Task: estimate the rev-vdW-DF2//r²SCAN+rVV10 result for the reaction Si(nBu)(OH)3 → Si(nBu)(OH)2* + OH* (Si(nBu)(OH)3 = butyltrihydroxysilane) on bare Mo(110) (1.12 nm² cell) (remark: r2SCAN+rVV10 missed its lab check on barriers).
Answer: activation barrier (from the adsorbed state) 0.16 eV and transition-state energy (relative to the separated reactants) -1.58 eV